Calculated properties

| crystal | space group | case | functional | remark | migration energy for three-dimensional diffusion [eV] | solution energy at the highest saddle point, relative to bulk Ag [eV] |
|---|---|---|---|---|---|---|
| NiSi2 | Fm-3m | Ag migration by the interstitial mechanism | DFT (r2SCAN) | not checked against measurements | 1.03 | 5.69 |